The band of the bend of OH bonded to La and Si (the highest in wavenumber of 3 such; one mode per cell) at the reacting site before the step La-O-H* + Hf(NMe2)4 → La-O-Hf(NMe2)3* + HNMe2 (earlier: LaCp3 binds at O-H and loses Cp as CpH, then H2O replaces the grafted group's Cp with OH, releasing CpH (twice)) on α-cristobalite SiO2(101) with 4.9 single silanols per nm² (1.6 nm² cell) was studied in r²SCAN+rVV10 (remark: not checked against measurements; other bonds also changed, which the equation doesn't show), where its integrated IR absorption intensity per cell, polarised along the surface normal equals 45 km/mol.